Computed values

1. CuAu-ordered Ga0.5Al0.5As in #115, potassium substitutional on gallium, ordered alloy: DD-RSH-CAM (remark: this charge state isn't settled) shortest K–As bond length, q = -2 2.90 Å, magnitude of the K displacement from its lattice site for defect charge -2 0.87 Å